Simulation summary

schafarzikite-type NiSb2O4
functional: r2SCAN+U
occupation n_3d per Ni atom: 8.2
band center ε_3d − E_VBM of occupied Ni states: -2.56 eV
occupation n_5s per Sb atom: 1.5
band center ε_5s − E_VBM of occupied Sb states: -6.37 eV
occupation n_5p per Sb atom: 1.6
band center ε_5p − E_VBM of occupied Sb states: -3.67 eV

monoclinic C16H12CdO5 in No. 13
functional: r2SCAN+rVV10
ΔEf: -0.34 eV/atom

trigonal cesium rubidium iodide CsRb2I3 in No. 164
functional: r2SCAN+rVV10
conduction-band effective mass: 0.35 m_e

monoclinic bismuth nickel titanium oxide Bi2NiTiO6 in No. 14
functional: DFT-HSE06
calculated VBM–CBM gap: 3.34 eV